Calculations on the reaction SiH2Cl* + H* → SiH2* + HCl(g) (elimination from an adsorbed fragment; the group's Cl leaves with the other site's H, and its Si atom bonds to that site) at the two atoms of one dimer (Si-SiH2Cl and Si-H) on Si(001)-(2×1) with all other surface sites capped by H (2.36 nm² cell) with r2SCAN+rVV10 (remark: not checked against measurements) yield a reaction energy (to the separated products) of 2.15 eV, a reaction energy (to the adsorbed products, before desorption) of 1.91 eV and a desorption energy of the gaseous product of 0.25 eV.
Calculations on splitting of AlH₂(N(CH₃)₂)* into AlH₂* and N(CH₃)₂* on the Al/Rh termination of RhAl(110) with r2SCAN+rVV10//rev-vdW-DF2 (remark: this method puts whole depositions too far uphill) yield a reaction energy (each species adsorbed separately) of 0.76 eV.